Computed values

Compound & Space group & System & Functional & Remark & Result \\
\hline
4H-carborundum & - & F-O pair ($\mathrm{F_{i}}$–$\mathrm{O_{i}}$), 4H polytype, charge +1, on the C site with 4 Si at 1.88 to 1.90 Å, atom: F with 1 C at 1.46 Å and 1 Si at 1.92 Å, part of the defect & r2SCAN ΔSCF & such values missed their lab check, which had only other elements & F 1s core-level shift with respect to F_C in the +1 charge state 0.03 eV; initial-state contribution to the F 1s core-level shift relative to substitutional F on the C site in charge state +1 0.18 eV; final-state screening term in ΔE$_B$(F 1s) relative to F_C(q = +1) -0.15 eV \\
gas-phase reaction Ru(CH2CHCH2)2(cod) → Ru(cod) + CH2CHCH2CH2CHCH2 & - & cod: 1,5-cyclooctadiene & transition-state theory on CCSD(T)//PBE0-D3(BJ) with Lindemann falloff & the same calculation in ωB97M-V missed its lab check on main-group rates; the saddle lies below the separated products & log10(k/s⁻¹) at 300 °C and 100 Pa N$_2$ -8.9 \\
OH-functionalized amorphous SiO$_2$ at 4.1 OH/nm² & - & etch step (*O)2SiF2 + NH3(g) → (*O)SiF2(NH2) + *OH (NH3 breaking the Si-O back bond; once the site has reacted with 1 HF), Si center, neighbors before reaction F (1.57 Å), F (1.58 Å), O (1.59 Å) and O (1.61 Å), scission of the 1.59 Å bond, 1.45 nm² cell & HSE06-D3(BJ)//r2SCAN+rVV10 with a CCSD(T) cluster correction & not checked against measurements; one patch of a glass that a learned potential made; one site of one small amorphous model; other bonds change too; the surface is metastable, as it has a lower form & reaction energy from separated reactants to product 0.11 eV \\
pristine Ir(111) & - & O atom (bonded to Ru, and to Ir of the surface; one of 3 alike) of intact adsorbed RuO4, adsorbed at an areal density of 0.98/nm² & RPBE ΔSCF on r2SCAN+rVV10 geometries & not checked against measurements; at best metastable, as a reacted form is lower & BE(O 1s) + Φ(adsorbate-free surface) − BE(O 1s, O bonded to Ru in RuO$_4$ gas) -4.60 eV \\
a free-standing (110) film of 8 cation layers cut from polar orthorhombic (Pca21) Hf0.5Zr0.5O2 & - & polar axis c, Hf and Zr in alternate planes, 1×2 cell, bare & one-shot HSE06 on r2SCAN+rVV10 orbitals and geometries & this method missed its lab check; the k-mesh can miss a band edge & ionization energy (IE) from the bulk VBM to the mean vacuum level of the two faces 6.91 eV \\
InGaZnO$_4$ (indium gallium zinc oxide) & P2/m & Li-Li pair ($\mathrm{Li_{Zn}}$–$\mathrm{Li_{Zn}}$), ordered cations, ground-state configuration in each charge state & HSE & the supercell may bias an open shell's anisotropy; not checked against measurements & ∂E^f/∂ε$_{biax}$, (001) plane, tensile ε > 0, q = -1, E$_F$ = VBM -22 meV/%; dE_f/dε (uniaxial stress ∥ [100], tensile ε > 0, q = -1, E$_F$ = E$_{VBM}$) -10 meV/% \\
the gas-phase dissociative electron attachment e⁻ + MoO2Cl(OMe) → MoO2Cl⁻ + OCH3 & - & - & CCSD(T)//ωB97X-D3(BJ) & not checked against measurements; some of this molecule's thresholds have a large triples correction; a ground state's spin is unsure & 0 K thermochemical threshold energy 1.84 eV \\
the reaction OSiO* → SiO* + O* on Al/Ni-terminated NiAl(110) & - & - & harmonic transition-state theory on r2SCAN+rVV10//rev-vdW-DF2 & the same calculation in rev-vdW-DF2 missed its lab check on barriers & 200 °C forward rate constant, log10(k/s⁻¹) 2.8; 300 °C forward rate constant, log10(k/s⁻¹) 4.6; 400 °C forward rate constant, log10(k/s⁻¹) 5.9; common logarithm of the rate constant of the back reaction in s⁻¹ per site, at 300 °C and unit coverages 10.6 \\
neutral Na atom interacting with a neutral Te atom in vacuum & - & minimum-energy electronic state among those found & scalar-relativistic r2SCAN & - & highest occupied molecular orbital (HOMO) energy at r = 2.2 Å -4.59 eV; highest occupied molecular orbital (HOMO) energy at r = 2.4 Å -4.38 eV \\
bare W(110) surface & - & reaction [C2H5O]* + Ru(tmm)(CO)3 → [C2H5O]Ru(tmm)(CO)2* + CO (Ru(tmm)(CO)3 = tricarbonyl(trimethylenemethane)ruthenium) at a full inhibitor layer of ethanol (bound by EtOH → C2H5O* + ½ H2; 6.7 per nm²), less one molecule per cell,, A = 1.48 nm², P = 10 Pa & transition-state theory on optB88-vdW//r2SCAN+rVV10 & not checked against measurements; from a constrained structure, not a true saddle; the final products' energy is unknown; the reference layer relaxed to a lower form; with estimated vibrations & log10 of the net rate per site in s⁻¹ at 150 °C, ignoring competing reactions -48.7; log10 of the net rate per site in s⁻¹ at 250 °C, ignoring competing reactions -40.1; log10 of the net rate per site in s⁻¹ at 350 °C, ignoring competing reactions -34.1 \\
SiH$_2$CH$_3$* → SiHCH$_3$* + H* on the Si-terminated NbSi$_2$(10-12) surface & - & - & optB88-vdW//rev-vdW-DF2 & not checked against measurements & surface reaction energy ΔE, each adsorbate in its own cell -0.35 eV \\
neutral P atom interacting with a neutral Tc atom in vacuum & - & pair energy minus the sum of the isolated-atom energies, lowest state found & scalar-relativistic PBE0 & not checked against measurements & interatomic potential at 1.1 Å 63.10 eV; interatomic potential at 1.2 Å 38.85 eV; interatomic potential at 1.3 Å 23.42 eV; interatomic potential at 1.4 Å 13.14 eV; interatomic potential at 1.5 Å 6.514 eV; interatomic potential at 1.6 Å 2.281 eV \\
ZnO (P63mc) with Si on 2.08% of the Zn sites (8.8×10²⁰ cm⁻³) & - & periodic array of neutral dopants, at the undoped r2SCAN lattice, no spin-orbit coupling & LAK on r2SCAN geometries & not checked against measurements & Fermi level position above the CBM 1.423 eV \\
gas-phase fragmentation of precursor ion RuCl2(OH)⁺ to product ion RuCl2⁺ and neutral OH & - & - & ωB97M-V//ωB97X-D3(BJ) & not checked against measurements & dissociation energy (T = 0 K) 2.90 eV \\
Rh (elemental rhodium) & Fm-3m & Ru on Rh's site at the 1/2⟨110⟩ 60° dislocation, b = 1/2⟨110⟩, ξ ∥ ⟨110⟩, (111) glide plane, defect repeated periodically every 8.0 Å along the line & r2SCAN on PBEsol geometries & this method missed its lab check in other metals; only the best place tried, as it's hardly bound or is repelled & defect–dislocation binding energy, positive for attraction 0.01 eV \\
the gas-phase dissociative electron attachment e⁻ + Cu(acac)(NCMe) → Cu(NCMe)⁻ (as loosely held pieces) + acac & - & NCMe: acetonitrile, acac: acetylacetonato & r2SCAN-D4//ωB97X-D3(BJ) & not checked against measurements & 0 K thermochemical threshold energy 3.23 eV \\
antipolar orthorhombic (Pbca) HfO2 with Al on 6.25% of the cation sites and compensating vacancies on 1.56% of the O sites & - & clamped to the polar phase's (001) plane at -2% biaxial strain, in its own lowest orientation, one quasi-random Hf30Al2O63 cell & HSE06 on r2SCAN+rVV10 geometries & not checked against measurements & calculated energy gap (counting any defect levels) 5.3 eV \\
gaseous CH2CH2OH & - & - & ωB97X-D3(BJ) & - & dipole moment 1.68 D \\
Ni$_2$CaSi$_2$ & I4/mmm & r2SCAN-relaxed structure & r2SCAN + Boltzmann transport with a constant relaxation time & this method missed its lab check on Hall coefficients for a constant mean free path & normal Hall coefficient at 295 K (low field along a, negative for n-type conduction) 1.09 ×10⁻¹⁰ m³/C; R$_H$ (ordinary, B → 0, B ∥ c, T = 295 K, negative if electron-like) 0.432 ×10⁻¹⁰ m³/C; orientation-averaged normal Hall coefficient at 295 K (low field, negative for n-type conduction) 0.874 ×10⁻¹⁰ m³/C \\
neutral Mo atom interacting with a neutral I atom in vacuum & - & spin treatment: unrestricted, state: lowest found & scalar-relativistic r2SCAN & - & difference between the numbers of majority- and minority-spin electrons at 0.35 Å 1; difference between the numbers of majority- and minority-spin electrons at 0.4 Å 1; difference between the numbers of majority- and minority-spin electrons at 0.45 Å 3; difference between the numbers of majority- and minority-spin electrons at 0.5 Å 5; difference between the numbers of majority- and minority-spin electrons at 0.6 Å 3; difference between the numbers of majority- and minority-spin electrons at 0.7 Å 1 \\
zinc-blende AlAs & F-43m & C on As's site, charge -1, atom: Al with 1 C at 2.01 Å and 3 As at 2.53 Å, 2.0 Å from the defect & HSE06 ΔSCF on r2SCAN geometries & such values missed their lab check, which had only other elements & Al 2p core-level shift relative to the perfect crystal -0.27 eV \\
the transition state of the gas-phase addition OsO4 + CH4 → OsO2(CH3O)(OH) & - & singlet path & ωB97X-D3(BJ) & - & imag. freq. (abs. value) 1350 cm-1; internuclear distance R(Os–C) of the additional bond between the two reactant fragments 3.27 Å; Mayer bond order of the additional Os–C bond between the two reactants 0.21; net Hirshfeld charge on the first reactant moiety -0.17 e \\
4H-SiC (P63mc) with a substitutional Ge concentration of 1.0×10²¹/cm³ (2.08% of Si lattice sites) & - & periodic supercell, dopant charge state q = 0, h site next to 4 C, undoped r2SCAN cell parameters, site point group 3m, SOC not included & r²SCAN & the same calculation in HSE06 missed its lab check; another form is close in energy, and other methods may prefer it & calculated energy gap change due to doping, between the band edges of host character 0.012 eV \\
In-doped wurtzite AlN with In on 16.7% of cation sites & - & (0001) film, 0% biaxial strain, one Al$_{40}$In$_8$N$_{48}$ SQS, lowest-barrier unconstrained switching path found, 48 f.u. & r2SCAN+rVV10 & not checked against measurements & ΔE$_{sw}$ (switching barrier) 103.0 meV per formula unit \\